Task: estimate the hybrid DFT (HSE06) result for V_O near the a-Al2O3/a-SiO2 interface (3.0 Å into the amorphous SiO2 from interface 2, at a site bonded to 2 Si) (remark: one site in one model; a metastable level; not converged with the cell's size; this method missed its lab check).
Answer: ε(+2/+1) − E_VBM, a-Al2O3 2.37 eV, E_CBM(a-Al2O3) − ε(+2/+1) 3.06 eV, ε(+2/+1) − E_VBM, a-SiO2 2.86 eV and E_CBM(a-SiO2) − ε(+2/+1) 4.61 eV